DFT results

* CI2Se4 (Pna21), at 2 GPa: r2SCAN+D3(BJ) average electron effective mass 0.42 m_e
* Al6 In1 Sb7 (R3, #146): HSEsol (remark: doubtful) average electron effective mass 0.29 m_e
* La1 S2 Tl1 (R-3m, #166): PBEsol average electron effective mass 0.99 m_e
* Br2 H2 O1 S1 Zr2 (Pm, #6): optB88-vdW average electron effective mass 1.87 m_e
* Ca1 Hf3 O9 Pb2 (Cmmm, #65): vdW-DF-cx average electron effective mass 0.56 m_e
* Be2 S7 Zn5 (R3m, #160), +2% (0001) biaxial strain: HSE06 average electron effective mass 0.25 m_e
* Ge2 H6 O2 Se1 (Cmcm, #63): HSE06+D3 average electron effective mass 0.86 m_e
* Cd1 Se7 Zn6 (R3m, #160), -0.75% (0001) biaxial strain: HSE06 average electron effective mass 0.13 m_e
* Bi2 Ge2 O7 (Fd-3m, #227), +1.2% axial strain in the [001] direction: PBEsol average electron effective mass 0.57 m_e
* C4H5NO4S (P-1), +2% biaxial strain in the (100) plane, other dimensions held: rVV10 average electron effective mass 2.99 m_e
* Br1 Cl5 Cs2 Ni1 (I4mm, #107), +2.4% (001) biaxial strain: sX-LDA average electron effective mass 1.09 m_e
* Se2 W1 (P-6m2, #187), at 0.5 GPa: LDA average electron effective mass 0.49 m_e
* Al5 Sb3 Se3 (Pmm2, #25), +1.6% axial strain in the [010] direction: HLE17 average electron effective mass 0.23 m_e
* C9H5N (P-1), -0.75% biaxial strain in the (001) plane: rVV10 (remark: doubtful) average electron effective mass 1.31 m_e
* NiAs-type MgTe (P63/mmc, #194), +1% axial strain in the [1-100] direction: r²SCAN average electron effective mass 0.29 m_e
* Cs2NaScCl6 double perovskite, ε_biax = +2% in the (001) plane, all other strains zero: rSCAN (remark: doubtful: the result may have an error that comes from the set-up or the analysis) average electron effective mass 3.30 m_e